Simulation summary

GaBiS2 (P2/c)
functional: HSEsol
calculated band gap: 0.00 eV

RbIF6 (R-3), on the lattice of CsIF6
functional: DD-RSH-CAM
calculated band gap: 8.05 eV